We ran HSE06 on r²SCAN geometries on an extra Sc atom in organosilicate glass (SiCOH) with two methyl groups to three Si (charge 0, mean over cells' lowest sites) (remark: not checked against measurements; the glass is a bond-switching model) and found that its incorporation energy relative to an isolated Sc atom is -2.45 eV.

We ran transition-state theory with Eckart tunneling on PBE0-D3(BJ)//ωB97X-D3(BJ) on the gas-phase protolysis TiI4 + CH3CH2OH → Ti(CH3CH2O)I3 + HI (remark: the same calculation in ωB97M-V missed its lab check on rates) and found that its log10(k∞/cm³ molecule⁻¹ s⁻¹) at 100 °C is -15.8, its log10(k∞/cm³ molecule⁻¹ s⁻¹) at 200 °C is -15.5, its log10(k∞/cm³ molecule⁻¹ s⁻¹) at 300 °C is -15.2 and its log10(k∞/cm³ molecule⁻¹ s⁻¹) at 400 °C is -15.0.

We ran HSE06 on O on C's site next to Sc on Si's site in 4H-SiC (P63mc) (4H polytype, charge 0, spin 1/2, on the hexagonal site of C and the quasi-cubic site of Si, about C1 symmetry, nucleus: C with 4 Si at 1.86 to 1.89 Å, 1.86 Å from the atom with the most spin, the higher in isotropic coupling's size of 2 such) and found that its isotropic ¹³C hyperfine coupling constant is 23.5 MHz, its anisotropic ¹³C HFC A_aniso (A∥ = A_iso + 2A_aniso) is 5.36 MHz, its N↑ − N↓ in the atom's Voronoi cell is 0.058 electrons, its s contribution to the site's PAW-sphere spin magnetisation is 0.004 electrons and its l = 1 component of the spin population in the atom's PAW sphere is 0.022 electrons.

When initially adsorbate-free bixbyite Y2O3(111) with 4.6 O per nm² swapped for S (1.94 nm² slab cell) is calculated with r²SCAN+rVV10 (remark: a rebuilt layer, which a real surface needn't reach; from a provisional projection), the mean ICOHP of the intact Y–O back bonds before modification, for surface Y bonded to 1 S of the added atoms is -3.69 eV and the final-state average ICOHP of the unbroken back bonds to O of surface Y atoms having 1 added S neighbours is -3.98 eV.

We ran r2SCAN on Ar migration by the interstitial mechanism in W (Im-3m) (at the highest saddle for diffusion in three dimensions, Ar next to 5 W) and found that its QTAIM atomic charge q(Ar) is -0.61 e and its V_Bader(Ar) is 11.6 Å³.

When CHOH adsorbed on Ir(211) precovered with 1.6 (MeCp) per nm² (1.82 nm² cell) is calculated with rev-vdW-DF2 (remark: this method missed its lab check on clean surfaces; the clean surface's cell may differ in width), the change in adsorption energy relative to the clean surface (positive = weaker binding) is -0.02 eV.

We ran HSE06 on r²SCAN geometries on an O atom (bonded to 1 Ga and 2 Zn; to 1 Ga and 3 Zn without the defect; 3.89 Å from the defect) at an O vacancy (charge 0; the missing O was bonded to 4 Zn; nearest metals Zn at 1.7 Å, Zn at 1.8 Å, Zn at 2.0 Å, Zn at 3.1 Å and Zn at 3.3 Å) in amorphous Ga-Zn oxide (Ga:Zn = 1:2) (remark: such values missed their lab check; a learned potential made the glass) and found that its ¹⁷O quadrupole coupling C_Q (eQV_zz/h) is 4.61 MHz.

We ran r²SCAN+rVV10 on monoclinic (P21/c) ZrO2 with La on 12.5% of the cation sites and Mo on 6.25% of the cation sites (stress-free, one quasi-random Zr26La4Mo2O64 cell) (remark: not checked against measurements; the monoclinic phase is strongly distorted) and found that its ε∞ (mean) is 4.98.

When the gas-phase reaction HfCp2Cl2 + cyclo[CH2SiH2CH2SiH2] → Hf(CH2SiH2CH2SiH2(cyclo[CHCHCHCHCH]))CpCl2 (second reactant: a molecular model of a carbosilane ring of two Si; surface modeled: a low-k organosilicate) is calculated with transition-state theory with Eckart tunneling on PBE0-D3(BJ)//ωB97X-D3(BJ) (remark: not checked against measurements; another of the model's groups binds in the highest saddle, which may lie too low), the log10(k∞/cm³ molecule⁻¹ s⁻¹) at 100 °C is -43.4, the log10(k∞/cm³ molecule⁻¹ s⁻¹) at 200 °C is -37.6, the log10(k∞/cm³ molecule⁻¹ s⁻¹) at 300 °C is -33.8 and the log10(k∞/cm³ molecule⁻¹ s⁻¹) at 400 °C is -31.1.

We ran r2SCAN on GaSb (F-43m) at a substitutional Ca doping level of 5.5×10²⁰ cm⁻³ (Ga-site dopant fraction x = 3.12%) (q = 0 dopants in a periodic supercell, undoped-host r2SCAN+rVV10 lattice parameters, 3m site symmetry, scalar-relativistic) (remark: not checked against measurements; another form is close in energy, and other methods may prefer it) and found that its hole Fermi energy measured down from the top of the valence band is 0.220 eV and its energy difference between the conduction band edge and the Fermi level (Ec − EF) is 0.706 eV.

When the etch step (*NH)2(*O)Si(OH) + H2O(g) + H2O(g) → (*NH)2Si(OH)2 + *OH + H2O(g) (H2O breaking the Si-O back bond, with a second H2O as the proton's relay) on amorphous Si2N2O with 1.7 NH2, 3.4 OH and 3.4 NH per nm² (at the Si that starts bonded to O at 1.62, O at 1.66, N at 1.70 and N at 1.73 Å, whose 1.66 Å bond breaks, 1.18 nm² cell) is calculated with rev-vdW-DF2//r²SCAN+rVV10 (remark: r2SCAN+rVV10 missed its lab check on barriers; its edge-sharing tetrahedra may be unusually reactive; one patch of a glass that a learned potential made; one site of one small amorphous model; the surface is metastable, as it has a lower form), the reaction barrier measured from the adsorbed initial state is 2.23 eV, the transition-state energy relative to the separated reactants is 0.83 eV and the energy barrier for the back reaction from the adsorbed product complex is 1.77 eV.

When beryllium incorporated on the gallium sublattice in GaInO4Zn (R3m, rhombohedral) (ordered host, defect in charge state -1) is calculated with r²SCAN + T-matrix (remark: not checked against measurements; the defect's scattering is probably a little low; a charged defect's resonance can depend on the cell's size; the real, disordered material conducts heat much less well), the frequency of the lowest phonon-scattering resonance, sharp or broad, determined from scattering phase shifts is 3.9 THz.

When CHOH adsorbed on Mo(321) with a precoverage of 1.2 C6H6 nm⁻² (slab cell with a surface area of 1.67 nm²) is calculated with optB88-vdW//rev-vdW-DF2 (remark: the same calculation in rev-vdW-DF2 missed its lab check on clean surfaces; the clean surface's cell may differ in width), the change in adsorption energy relative to the clean surface (positive = weaker binding) is 0.00 eV.

When molybdenum-doped cubic SrTiO3 (space group Pm-3m), 3.7% Ti-site substitution, 6.2×10²⁰ cm⁻³ (periodic array of neutral dopants, at the undoped r2SCAN lattice, site symmetry 4/mmm, no spin-orbit coupling) is calculated with LAK on r²SCAN geometries (remark: not checked against measurements), the calculated band gap of the pristine host is 2.488 eV.

When one Kr atom in LaAlO3 glass (most favorable site in one cell, center to nearest glass atom 2.52 Å before insertion, shortest contact after insertion 2.76 Å for Kr–O, no thermal motion) is calculated with r²SCAN+rVV10 (remark: a learned potential made the glass), the highest harmonic eigenfrequency of the guest with the glass immobilised is 160 cm⁻¹, the 2nd highest guest harmonic frequency in the frozen-host approximation is 110 cm⁻¹ and the 3rd largest harmonic wavenumber of the guest species with the host immobilized is 110 cm⁻¹.

When polar o-ZrO2 co-doped with cation-site Y (6.25%) and anion-site Cl (3.12%) (unstressed, disorder represented by a single Zr30Y2O62Cl2 quasirandom cell) is calculated with r²SCAN+rVV10, the mean atomic charge of Y from Bader analysis is 2.24 e, the mean atomic charge of Zr from Bader analysis is 2.68 e, the mean atomic charge of O from Bader analysis is -1.35 e and the mean atomic charge of Cl from Bader analysis is -0.70 e.